compound  symmetry  method  remark  result
SnSi5  P2/m, monoclinic  GFN1-xTB (tight binding)  -  polycrystalline shear modulus in the Voigt-Reuss-Hill approximation 36.94 GPa; VRH Young's modulus 95.63 GPa; Poisson's ratio ν_H in the Hill approximation 0.294; Vickers hardness predicted by an empirical model 5.578 GPa; polycrystalline longitudinal sound velocity 6.425 km/s; transverse acoustic velocity v_T in polycrystalline form 3.468 km/s
PtPb2  Fm-3m  PET-MAD-S 1.6 (machine-learned potential)  -  polycrystalline shear modulus in the Voigt-Reuss-Hill approximation 23.73 GPa; VRH Young's modulus 63.97 GPa; single-crystal elastic constant C11 112.4 GPa; single-crystal elastic constant C12 48.93 GPa; single-crystal elastic constant C44 19.51 GPa; Poisson's ratio ν_H in the Hill approximation 0.348
Sc6Pd3Li2Ag  Immm, orthorhombic  SevenNet-0 (machine-learned potential)  -  polycrystalline shear modulus in the Voigt-Reuss-Hill approximation 8.60 GPa; VRH Young's modulus 24.82 GPa; maximum zone-centre phonon frequency ω_max of the modelled cell 282.5 cm-1; mixing energy relative to Sc2PdAg and Sc2PdLi in the Fm-3m structure -8.703 meV/atom; Poisson's ratio ν_H in the Hill approximation 0.442; polycrystalline longitudinal sound velocity 3.998 km/s
ordered Hg0.75Cd0.25Se0.5Te0.5  R3m, rhombohedral  Stillinger-Weber (force field)  -  polycrystalline shear modulus in the Voigt-Reuss-Hill approximation 18.09 GPa; VRH Young's modulus 48.05 GPa; single-crystal elastic constant C11 72.41 GPa; single-crystal elastic constant C12 34.19 GPa; single-crystal elastic constant C13 32.50 GPa; single-crystal elastic constant C33 76.77 GPa
Ca3NbN3  Cmcm, orthorhombic  PET-OMat-S (machine-learned potential)  -  polycrystalline shear modulus in the Voigt-Reuss-Hill approximation 43.40 GPa; VRH Young's modulus 109.8 GPa; Poisson's ratio ν_H in the Hill approximation 0.264; polycrystalline longitudinal sound velocity 6.224 km/s; transverse acoustic velocity v_T in polycrystalline form 3.523 km/s; Debye temperature (elastic) 450.9 K
Ca4NAsTe  Cmcm, orthorhombic  PET-OMat-S (machine-learned potential)  -  polycrystalline shear modulus in the Voigt-Reuss-Hill approximation 33.79 GPa; VRH Young's modulus 82.56 GPa; Poisson's ratio ν_H in the Hill approximation 0.222; polycrystalline longitudinal sound velocity 5.142 km/s; transverse acoustic velocity v_T in polycrystalline form 3.075 km/s; Debye temperature (elastic) 346.4 K
K2ZnO2  I4/mmm, tetragonal  PBEsol  -  polycrystalline shear modulus in the Voigt-Reuss-Hill approximation 14.96 GPa; VRH Young's modulus 39.03 GPa; single-crystal elastic constant C11 46.16 GPa; single-crystal elastic constant C12 18.72 GPa; single-crystal elastic constant C13 22.60 GPa
TiNbRu  I4mm, tetragonal  PET-MAD-S 1.6 (machine-learned potential)  -  polycrystalline shear modulus in the Voigt-Reuss-Hill approximation 85.37 GPa; VRH Young's modulus 218.6 GPa; single-crystal elastic constant C11 299.0 GPa; single-crystal elastic constant C12 112.0 GPa; single-crystal elastic constant C13 110.8 GPa; single-crystal elastic constant C33 235.3 GPa
ordered CsBa0.25Sr0.75As0.5Sb0.5  Fmm2, orthorhombic  PET-OMAD-S+D3(BJ) (machine-learned potential)  -  polycrystalline shear modulus in the Voigt-Reuss-Hill approximation 6.96 GPa; VRH Young's modulus 18.50 GPa; maximum zone-centre phonon frequency ω_max of the modelled cell 160.4 cm-1; mixing energy relative to Cs2Sr2AsSb and Cs2Ba2AsSb in the P4mm structure 4.062 meV/atom; Poisson's ratio ν_H in the Hill approximation 0.329; polycrystalline longitudinal sound velocity 2.475 km/s
NbCo2Cu  P4/mmm, tetragonal  SevenNet-0 (machine-learned potential)  doubtful: it relaxed to a cell whose proportions differ from the given one's by over 8%  polycrystalline shear modulus in the Voigt-Reuss-Hill approximation 41.28 GPa; VRH Young's modulus 115.5 GPa; single-crystal elastic constant C11 214.4 GPa; single-crystal elastic constant C12 177.6 GPa; single-crystal elastic constant C13 161.3 GPa; single-crystal elastic constant C33 293.4 GPa
ordered Sr0.5Ca0.5Se0.5Te0.5  R3m, rhombohedral  PET-OMat-S+D3(BJ) (machine-learned potential)  -  polycrystalline shear modulus in the Voigt-Reuss-Hill approximation 26.70 GPa; VRH Young's modulus 66.37 GPa; single-crystal elastic constant C11 75.64 GPa; single-crystal elastic constant C12 22.37 GPa; single-crystal elastic constant C13 30.59 GPa; single-crystal elastic constant C33 68.76 GPa
Ba4P2FBr  P2/m, monoclinic  PBEsol  -  polycrystalline shear modulus in the Voigt-Reuss-Hill approximation 13.82 GPa; VRH Young's modulus 35.81 GPa; Poisson's ratio ν_H in the Hill approximation 0.296; polycrystalline longitudinal sound velocity 3.252 km/s; transverse acoustic velocity v_T in polycrystalline form 1.751 km/s
Ba2TiPbO6  Amm2, orthorhombic  SevenNet-l3i5 (machine-learned potential)  -  polycrystalline shear modulus in the Voigt-Reuss-Hill approximation 57.51 GPa; VRH Young's modulus 142.3 GPa; Poisson's ratio ν_H in the Hill approximation 0.237; polycrystalline longitudinal sound velocity 4.951 km/s; transverse acoustic velocity v_T in polycrystalline form 2.907 km/s; Debye temperature (elastic) 386.7 K
ordered Hf0.5Zr0.5SnS4  Cm, monoclinic  PET-OMat-S+D3(BJ) (machine-learned potential)  -  polycrystalline shear modulus in the Voigt-Reuss-Hill approximation 23.23 GPa; VRH Young's modulus 58.09 GPa; maximum zone-centre phonon frequency ω_max of the modelled cell 355.9 cm-1; mixing energy relative to ZrSnS4 and HfSnS4 in the P3m1 structure 0.424 meV/atom; Poisson's ratio ν_H in the Hill approximation 0.251
ordered Y2Hf0.5Zr0.5P3  Cmmm, orthorhombic  PET-OMat-S (machine-learned potential)  -  polycrystalline shear modulus in the Voigt-Reuss-Hill approximation 63.94 GPa; VRH Young's modulus 157.8 GPa; maximum zone-centre phonon frequency ω_max of the modelled cell 326.8 cm-1; mixing energy relative to Y2ZrP3 and Y2HfP3 in the I4/mmm structure -0.100 meV/atom; Poisson's ratio ν_H in the Hill approximation 0.234; polycrystalline longitudinal sound velocity 5.870 km/s
Sn2SiGe2  R3m  PET-OMat-S (machine-learned potential)  -  polycrystalline shear modulus in the Voigt-Reuss-Hill approximation 28.62 GPa; VRH Young's modulus 71.57 GPa; single-crystal elastic constant C11 87.09 GPa; single-crystal elastic constant C12 25.69 GPa; single-crystal elastic constant C13 26.27 GPa; single-crystal elastic constant C33 100.7 GPa
K4ZnBiSb  R3m, rhombohedral  PBEsol  -  polycrystalline shear modulus in the Voigt-Reuss-Hill approximation 5.38 GPa; VRH Young's modulus 14.17 GPa; maximum zone-centre phonon frequency ω_max of the modelled cell 268.7 cm-1; mixing energy relative to K4ZnSb2 and K4ZnBi2 in the R-3m structure 0.815 meV/atom; Poisson's ratio ν_H in the Hill approximation 0.316
CsMgAgS2  Cmme, orthorhombic  PET-OMAD-S+D3(BJ) (machine-learned potential)  -  polycrystalline shear modulus in the Voigt-Reuss-Hill approximation 13.88 GPa; VRH Young's modulus 35.80 GPa; Poisson's ratio ν_H in the Hill approximation 0.290; polycrystalline longitudinal sound velocity 3.241 km/s; transverse acoustic velocity v_T in polycrystalline form 1.763 km/s; Debye temperature (elastic) 201.7 K
CsNa2LaCl6  R3  PET-OMAD-S (machine-learned potential)  -  polycrystalline shear modulus in the Voigt-Reuss-Hill approximation 6.71 GPa; VRH Young's modulus 17.54 GPa; single-crystal elastic constant C11 24.02 GPa; single-crystal elastic constant C12 10.98 GPa; single-crystal elastic constant C13 10.81 GPa; single-crystal elastic constant C33 23.29 GPa
ZrMoS4  R3m, rhombohedral  GFN1-xTB (tight binding)  doubtful: it relaxed to a cell whose proportions differ from the given one's by over 8%  polycrystalline shear modulus in the Voigt-Reuss-Hill approximation 20.18 GPa; VRH Young's modulus 53.66 GPa; single-crystal elastic constant C11 130.7 GPa; single-crystal elastic constant C12 55.53 GPa; single-crystal elastic constant C13 16.33 GPa
HfZr2Ni  P4/mmm  SevenNet-0 (machine-learned potential)  -  polycrystalline shear modulus in the Voigt-Reuss-Hill approximation 11.49 GPa; VRH Young's modulus 33.31 GPa; single-crystal elastic constant C11 134.1 GPa; single-crystal elastic constant C12 113.4 GPa; single-crystal elastic constant C13 96.30 GPa; single-crystal elastic constant C33 123.7 GPa
ordered CdS0.25Se0.5Te0.25  I-42m, tetragonal  PET-MAD-S 1.6+D3(BJ) (machine-learned potential)  -  polycrystalline shear modulus in the Voigt-Reuss-Hill approximation 13.97 GPa; VRH Young's modulus 38.32 GPa; single-crystal elastic constant C11 59.89 GPa; single-crystal elastic constant C12 44.24 GPa; single-crystal elastic constant C13 44.43 GPa; single-crystal elastic constant C33 59.99 GPa
MgZrTa  Cmme, orthorhombic  PET-OMAD-S (machine-learned potential)  -  polycrystalline shear modulus in the Voigt-Reuss-Hill approximation 25.41 GPa; VRH Young's modulus 68.67 GPa; Poisson's ratio ν_H in the Hill approximation 0.351; polycrystalline longitudinal sound velocity 3.697 km/s; transverse acoustic velocity v_T in polycrystalline form 1.772 km/s; Debye temperature (elastic) 217.5 K
Ag3TaSSe3  R3m, rhombohedral  PET-MAD-S 1.6+D3(BJ) (machine-learned potential)  -  polycrystalline shear modulus in the Voigt-Reuss-Hill approximation 8.18 GPa; VRH Young's modulus 21.93 GPa; single-crystal elastic constant C11 31.38 GPa; single-crystal elastic constant C12 14.60 GPa; single-crystal elastic constant C13 20.08 GPa; single-crystal elastic constant C33 35.03 GPa